Calculated properties

In experiments on BN (P63mc), the bulk modulus is 375 GPa (wurtzite). Within PET-OMAD-S (machine-learned potential), w-BN is found to have a bulk modulus of 365 GPa.